DFT results

Ti6MoCo5 (space group #71) was studied in r²SCAN, where its maximum local moment m_max equals 1.35 Bohr magnetons, its magnetization equals 0.22 T, its magnitude of the spin polarisation of the Fermi-level density of states equals 60 % and its lowest energy among non-FM spin configurations, referenced to FM equals 47 meV per magnetic atom.

Within Meep, on r2SCAN with the gap of HSE06, chalcopyrite CuGaTe2 (space group I-42d) (gap: HSE06, wavelength: 600, pitch: 270, height: 300) is found to have a metalens zone efficiency at 600 nm of 15.3 %.

Within HSE, CdGaAsS (space group #160) is found to have a calculated electronic band gap of 1.35 eV.

Within r²SCAN, TiGeO4 (space group #141) is found to have a calculated electronic band gap of 3.11 eV.

Within r²SCAN, wurtz-stannite Ag2HgGeS4 (space group #31) is found to have a magnetization M of 0.00 μ_B/atom.

The (112) surface of BaAgTeF (space group P4/nmm) was studied in r2SCAN+rVV10, where its surface energy equals 0.61 J/m^2.

Y2GeAs (space group Cmcm) was studied in r2SCAN+rVV10, for the best-conducting or the mean polarisation (remark: above a zero of ε1 at 0.77 eV that is too damped to count), where its lowest plasmon energy for the most conductive or the average polarisation equals 15.93 eV.

Within r²SCAN, ScTi4N5 (space group #71) is found to have an electrical resistivity of a square nanowire 8 nm wide at 300 K (r2SCAN, with any SOC correction) of 26.3 uOhm cm, a τ_Drude (300 K, r2SCAN, SOC-corrected where applicable) of 5.5 fs, a phonon-limited resistivity at 77 K from the Ziman formula (r2SCAN, including any spin-orbit correction) of 1.96 uOhm cm, a plasma frequency (r2SCAN, with any SOC correction) of 6.08 eV, a phonon-limited (1/ρ)(dρ/dT) at T = 300 K of 0.434 % per K and a ratio of worst-direction to best-direction resistivity in r2SCAN, after any SOC correction of 1.34.